Computed values

| formula | symmetry | system | theory | result |
|---|---|---|---|---|
| Al2Pd | Fm-3m | ruthenium replacing palladium, site fraction 1/16 | DFT (PBEsol) | density of states within about 0.4 eV of the Fermi level 0.376 states/eV per atom |
| mercury polonide | P3121 | (10-10) surface, d_slab = 9.3 Å | rev-vdW-DF2 | work function 4.70 eV |